Computed values

| compound | case | functional | remark | result |
|---|---|---|---|---|
| amorphous SiO2 with a surface OH density of 4.1 nm⁻² | band of the rock of CH2 bonded to C and N (mixed with the rock of CH3 bonded to C; 2 modes per cell) at the reacting site after the step O-H* + SiMe3(NEt2) → O-SiMe2(NEt2)* + CH4, 1.5 nm² cell | GGA-PBEsol | not checked against measurements; one small patch, and a learned potential made the glass; the product may have lower forms; rough, from few k-points | in-plane infrared intensity Ix + Iy per cell 23 km/mol |
| otherwise H-terminated Si(001)-2×1 | band of the Si-O stretch of OH bonded to Si (mixed with the bend of OH bonded to Si; motion of the slab's own bonds; the lower in wavenumber of 2 such; one mode per cell) at the reacting site after the step H2O(g) → OH* + H* (at the two atoms of one dimer (bare Si and bare Ge)), 2.4 nm² cell | GGA-PBEsol | not checked against measurements; the product may have lower forms | out-of-plane IR intensity per cell 86 km/mol |